## Cd₃Hg₂SeTe₄ in I-4m2, tetragonal
LDA results
shear modulus (VRH average): 13.46 GPa
polycrystalline Young's modulus (Hill): 37.32 GPa
elastic constant C11: 81.26 GPa
elastic constant C12: 36.70 GPa
elastic constant C13: 49.21 GPa